Hf3Ti3GeSi2 (P-62m) by PBEsol -> bulk modulus 151 GPa
Au3Zn (P-6m2), (11-20) surface, 8.7 Å film by LDA (remark: doubtful) -> density of states within about 0.2 eV of the Fermi level 0.230 states/eV per atom
W2Ir9Pd (P4/mmm) by r2SCAN+SOC -> density of states within about 0.4 eV of the Fermi level 0.637 states/eV per atom
Sn2Cr3Se8 (C2/m), neutral Se vacancy (next to 2 Cr and 1 Sn), 26-atom cell by MS0 -> density of states within about 0.4 eV of the Fermi level 0.190 states/eV per atom, spin polarisation near the Fermi level 3.09 %, net spin moment of the cell 17.82 μB, largest spin moment on one atom 3.216 μB
Nb2Ga3Al3 (P-4m2), Zr(Nb), 1 in 8 by r2SCAN (remark: doubtful) -> substitution energy -0.25 eV
YCrO4F (C2/m), V(O)[0] (site 1 of 3), 28-atom cell by r2SCAN -> calculated gap between filled and empty levels 0.699 eV
Be2Si2As3P (Pm) by SOGGA11 -> transverse speed of sound in a polycrystal 3.745 km/s, elastic Debye temperature 469.7 K
InGaB2As2P2 (P1) by vdW-DF-C09 (remark: doubtful: it includes the strain energy of another functional's geometry) -> energy of mixing from InGaB2As4 and InGaB2P4 in the Cm structure 14.51 meV/atom
Nb2B3 (Cmcm), (001) surface, 7.8 Å film by vdW-DF-C09 -> work function 4.09 eV
K4ZnBi2 (C2221) by HSE06 -> calculated widest gap near the Fermi level 0.913 eV, calculated gap between filled and empty levels 0.913 eV
Rh4CuZnGa2 (P4/mmm), Zn(Rh)[0], 32-atom cell by PBEsol -> density of states within about 0.4 eV of the Fermi level 0.511 states/eV per atom
hafnia (C2/m), (110) facet, 8.9 Å film by TM -> ionization potential 7.12 eV
Hf5NbIn2 (I4/mmm), (100) facet, 10.8 Å film by SG4 -> work function 4.01 eV
MgCrO3 (R-3), (10-11) facet, 8.2 Å film by HSEsol (remark: doubtful: it includes the strain energy of another functional's geometry) -> surface energy 1.09 J/m²
Mn3Ga4 (R-3m), (10-11) facet, 7.1 Å film by HSE06 -> calculated band gap 0.00 eV
LaGaTeS (Pm) by EV93 -> mean electronic relative permittivity 12.19, long-wavelength refractive index (mean over directions) 3.491